First-principles data

According to r²SCAN, trigonal CoTi2WN5 in P3m1 has a net magnetic moment μ of 0.00 μB per atom.
At the r²SCAN+rVV10 level, tetragonal bismuth in I4/mcm shows a net magnetic moment μ of 0.00 μB per atom.